Crystal & System & Functional & Remark & Result \\
\hline
O-vacancy defect near the interface of an amorphous HfO$_{2}$ film on amorphous In$_{3}$GaZn$_{2}$O$_{8}$ & 2.8 Å into the amorphous In3GaZn2O8 from interface 2, at a site bonded to 3 In + 1 Zn & DFT-HSE06 & one site in one model; the glass itself may hold the carrier; a lower structure may be missing; this method missed its lab check & (+2/0) charge transition level above the VBM of amorphous In$_{3}$GaZn$_{2}$O$_{8}$ 2.21 eV; conduction band minimum of amorphous In$_{3}$GaZn$_{2}$O$_{8}$ minus the (+2/0) charge transition level 0.05 eV; (+2/0) charge transition level above the VBM of amorphous HfO$_{2}$ 2.28 eV; conduction band minimum of amorphous HfO$_{2}$ minus the (+2/0) charge transition level 3.27 eV \\
W-on-In substitutional defect near the amorphous Al$_{2}$O$_{3}$/amorphous In$_{3}$GaZn$_{2}$O$_{8}$ heterointerface & 2.5 Å into the amorphous In3GaZn2O8 from interface 1 & DFT-r2SCAN & one site in one model; one charge is only metastable; the glass itself may hold the carrier; the same calculation in HSE06 missed its lab check & (+3/+2) charge transition level above the VBM of amorphous In$_{3}$GaZn$_{2}$O$_{8}$ 1.65 eV \\